compound; symmetry; case; method; remark; ΔEf [eV atom⁻¹]
I6TiZn; #148; -; DFT (PBE); doubtful: it includes the strain energy of another functional's geometry; -0.68
Co7W; #25; -; r2SCAN meta-GGA; doubtful: it includes the strain energy of another functional's geometry; 0.12
HfMo3N4; #65; -; DFT (PBEsol); doubtful: it includes the strain energy of another functional's geometry; -0.68
CoIrSi4; #166; -; DFT (PBEsol); -; -0.55
Cu4Ni; #166; -; PET-OMat-S (machine-learned potential); -; 0.00
Ag2PdSn; Pm; -; BLYP; doubtful: it includes the strain energy of another functional's geometry; -0.03
Br6Cs2Se; #225; -; PET-OMat-S (machine-learned potential); -; -1.12
GaLaSe3; #161; -; PET-OMAD-S (machine-learned potential); doubtful: it relaxed to a cell whose proportions differ from the given one's by over 8%; -1.07
Cu2MnV3O8; P31c; -; PBE+U; -; -1.98
MoN2W; #187; -; PET-OMat-S (machine-learned potential); -; -0.31
GaSbTe3; #71; -; SevenNet-l3i5 (machine-learned potential); -; -0.10
zincblende SiSn; -; -; r2SCAN+rVV10; -; 0.16
Bi2Te3; -; sheet; r2SCAN meta-GGA; doubtful: it includes the strain energy of another functional's geometry; -0.26
KLiBi2O6; R32; -; SevenNet-0+D3(BJ) (machine-learned potential); -; -1.20
C2SiZr; #186; -; vdW-DF-cx; doubtful: it includes the strain energy of another functional's geometry; -0.03
Fe2PtNi; R-3m; -; r2SCAN meta-GGA; doubtful: it includes the strain energy of another functional's geometry; -0.04